Calculations on PtCu3 (Pm-3m, #221) with BLYP yield a DOS within ~0.2 eV of EF of 0.432 states/eV per atom and a mean Fermi velocity ⟨vF⟩ of 6.173 10⁵ m/s. With HSE12, we obtain for HfCuZn2 (F-43m) a lowest zone-centre optic mode frequency (negative when imaginary) of 146.1 1/cm. Calculations on NaGaS2 (P-3m1, #164) with HSE06+BSE yield a binding energy Eb of the lowest-energy direct exciton of 0.392 eV. Calculations on MgB2C2 (Pnnm, #58) with r2SCAN+D3(BJ)-ATM yield a cell volume per atom of 9.1 Å^3/atom.